Calculated properties

Calculations on O migration by the interstitial mechanism in Ti5Si3 in P63/mcm with r2SCAN+rVV10 on rescaled r2SCAN geometries (remark: not checked against measurements) yield a 3D migration energy barrier E_m without zero-point correction of 4.87 eV and a 3D diffusion barrier with r2SCAN zero-point correction of 4.86 eV.
Calculations on an interstitial tantalum atom in diamond cubic silicon in Fd-3m (charge +2, spin 3/2, about Td symmetry, nucleus: Si with 4 Si at 2.35 to 2.36 Å, 6.1 Å from the atom with the most spin, mean of 24 alike) with HSE06 hybrid DFT (remark: sensitive to the k-mesh; the isotropic part lacks core polarization) yield a ²⁹Si isotropic hf coupling (A_xx + A_yy + A_zz)/3 of -1.73 MHz and an anisotropic HF interaction constant b for ²⁹Si (defined by A∥ = a + 2b) of -0.29 MHz.
With transition-state theory on r2SCAN-D4//PBE0-D3(BJ) with Lindemann falloff, we obtain for the gas-phase reaction Si(CH3)3(OH) → Si(CH2)(CH3)2 + H2O (remark: the same calculation in ωB97M-V missed its lab check on main-group rates; the saddle lies below the separated products) a log10 k (s⁻¹) at 300 °C in 100 Pa N2 of -14.0.
With RPBE, we obtain for interstitial carbon (C_i) diffusion in body-centered cubic molybdenum (path: the lowest for long-range travel) a migration barrier E_m of 1.25 eV.
With RPBE + defect scattering theory, we obtain for substitutional F (F_Si) in the off-centre configuration in TiSi2 (titanium disilicide) in Cmcm (Si 4c site with nearest-neighbor Si at 2.51 Å) (remark: not checked against measurements) an isotropic average of the dilute-limit defect resistivity per at.% of 58.6 μΩ cm per at.%.
With CCSD(T)//ωB97X-D3(BJ), we obtain for the gas-phase dissociative ionization e⁻ + SbH2Me → SbHMe⁺ + H + 2 e⁻ (remark: not checked against measurements) a minimum energy thermochemically required for the reaction at 0 K of 10.78 eV.
With RPBE ΔSCF on r2SCAN+rVV10 geometries, we obtain for a Cl atom (bonded to 3 Cu of the surface; one of 2 alike) of the adsorbed product of the step MoO2Cl* → MoO2* + Cl* (earlier: MoO2Cl2 dissociates at its bond to Cl) on clean (111) surface of copper (areal coverage of 1.14 per square nanometer) (remark: not checked against measurements; the product may have lower forms) a Cl 2p3/2 binding energy shift relative to Cl bonded to Mo in gas-phase MoO2Cl2 (work function of the adsorbate-free surface added) of -3.53 eV.
Calculations on the first intermediate in the aqueous oxidation of the Ge-Si bond of GeH2(SiH3)-SiH3 (a cluster model of SiGe) by H2O2 with F⁻ (3 further explicit waters, etchant at 1 mol/L, its parts already together, multistep oxidation; at this point: with the bond whole) with ωB97M-V/SMD//B3LYP-D4 yield a WBI(Ge–Si_leaving) of 0.79, a central Ge atomic charge (IAO) of -0.09 e and a leaving-silicon IAO charge of 0.69 e.